Computed values

According to transition-state theory on ωB97M-V//r2SCAN+rVV10, tetrakis(tert-butoxo)hafnium adsorbed on a full inhibitor layer of (dimethylamino)trimethylsilane (bound by SiMe3(NMe2) + H* → SiC3H9* + C2H7N; 2.8 per nm²), less one molecule per cell, on a-SiO2 (4.1 OH/nm²) (1.45 nm² cell, gas at 10 Pa) (remark: not checked against measurements; one patch of a glass that a learned potential made; the slab has a lower form; with estimated vibrations) has a log10 of the equilibrium fractional coverage by the intact molecule, ignoring reactions (250 °C) of -6.9. At the transition-state theory on ωB97M-V//r2SCAN+rVV10 level, bis(ethylcyclopentadienyl)ruthenium adsorbed on a full inhibitor layer of methanesulfonic acid (bound by MeSO3H + NH2* → CH3SO3* + NH3; 3.4 per nm²) on amorphous Si3N4, surface groups: 4.3 NH2/nm² + 4.3 NH/nm² (1.16 nm² cell, gas at 10 Pa) (remark: not checked against measurements; one patch of a glass that a learned potential made; the slab has a lower form; with estimated vibrations) shows a log10 of the equilibrium fractional coverage by the intact molecule, ignoring reactions (250 °C) of -6.6. According to transition-state theory on rev-vdW-DF2//r2SCAN+rVV10, MoCl5 adsorbed on a full inhibitor layer of (dimethylamino)trimethylsilane (bound by SiMe3(NMe2) → SiC5H14N* + ½ H2; 2.0 per nm²), less one molecule per cell, on clean (110) facet of Mo (1.54 nm² cell, gas at 10 Pa) (remark: not checked against measurements; with estimated vibrations) has a log10 of the equilibrium fractional coverage by the intact molecule, ignoring reactions (400 °C) of 0.0. At the transition-state theory on optB88-vdW//r2SCAN+rVV10 level, bis(ethylbenzene)molybdenum adsorbed on clean (0001) facet of Ru (1.01 nm² cell, gas at 10 Pa) (remark: not checked against measurements; a structure isn't fully relaxed; crowded by its periodic images; the adsorbed molecule has a nearly broken bond) shows a log10 of the equilibrium fractional coverage by the intact molecule, ignoring reactions (250 °C) of 0.0. At the transition-state theory on ωB97M-V//r2SCAN+rVV10 level, MoO2Cl2 adsorbed on hydroxylated wurtzite ZnO(0001) (5.6 bridging OH/nm²) (1.08 nm² cell, gas at 10 Pa) (remark: not checked against measurements; includes a rearrangement of the surface; the polar slab has an unscreened field) shows a log10 of the equilibrium fractional coverage by the intact molecule, ignoring reactions (250 °C) of 0.0. According to transition-state theory on optB88-vdW//r2SCAN+rVV10, tetrakis(dimethylamido)hafnium adsorbed on a full inhibitor layer of ethanol (bound by EtOH + OH* → C2H5O* + H2O; 4.5 per nm²) on hydroxylated m-ZrO2(-111) with 4.5 bridging OH/nm² (1.33 nm² cell, gas at 10 Pa) (remark: not checked against measurements; with estimated vibrations) has a log10 of the equilibrium fractional coverage by the intact molecule, ignoring reactions (250 °C) of -8.0. At the transition-state theory on r2SCAN+rVV10 level, 1-octanethiol adsorbed on clean TiN(100) surface (1.78 nm² cell, gas at 10 Pa) (remark: not checked against measurements) shows a log10 of the equilibrium fractional coverage by the intact molecule, ignoring reactions (250 °C) of -1.3. At the transition-state theory on optB88-vdW//r2SCAN+rVV10 level, Mo(CO)6 adsorbed on a full inhibitor layer of hexafluoroacetylacetone (enol) (bound by Hhfac → C5HO2F6* + ½ H2; 2.0 per nm²), less one molecule per cell, on clean (110) facet of W (1.48 nm² cell, gas at 10 Pa) (remark: not checked against measurements; with estimated vibrations) shows a log10 of the equilibrium fractional coverage by the intact molecule, ignoring reactions (250 °C) of 0.0. At the transition-state theory on optB88-vdW//r2SCAN+rVV10 level, tetrakis(dimethylamido)hafnium adsorbed on a full inhibitor layer of aniline (bound by aniline + OH* → C6H6N* + H2O; 2.7 per nm²), less one molecule per cell, on a-TiO2 (4.1 OH/nm²) (1.46 nm² cell, gas at 10 Pa) (remark: not checked against measurements; one patch of a glass that a learned potential made; with estimated vibrations) shows a log10 of the equilibrium fractional coverage by the intact molecule, ignoring reactions (250 °C) of 0.0. At the transition-state theory on optB88-vdW//r2SCAN+rVV10 level, HfCl4 adsorbed on a full inhibitor layer of 3-hexyne (bound by hexyne + H* → C6H11*; 2.5 per nm²) on amorphous HfO2 with 6.7 OH per nm² (1.19 nm² cell, gas at 10 Pa) (remark: not checked against measurements; one patch of a glass that a learned potential made; with estimated vibrations) shows a log10 of the equilibrium fractional coverage by the intact molecule, ignoring reactions (250 °C) of -0.4. At the transition-state theory on HSE06-D3(BJ)//r2SCAN+rVV10 level, bis(cyclopentadienyl)dihydridomolybdenum adsorbed on a full inhibitor layer of acetic acid (bound by AcOH + OH* → C2H3O2* + H2O; 5.4 per nm²) on a-Al2O3 (7.2 OH/nm²) (1.11 nm² cell, gas at 10 Pa) (remark: not checked against measurements; one patch of a glass that a learned potential made; the reference layer relaxed to a lower form; the slab has a lower form; with estimated vibrations) shows a log10 of the equilibrium fractional coverage by the intact molecule, ignoring reactions (250 °C) of -7.7. At the transition-state theory on optB88-vdW//r2SCAN+rVV10 level, Mo(CO)6 adsorbed on clean (111) facet of Pt (1.07 nm² cell, gas at 10 Pa) (remark: not checked against measurements; a lower, reacted state exists; its electronic state is in doubt) shows a log10 of the equilibrium fractional coverage by the intact molecule, ignoring reactions (250 °C) of 0.0.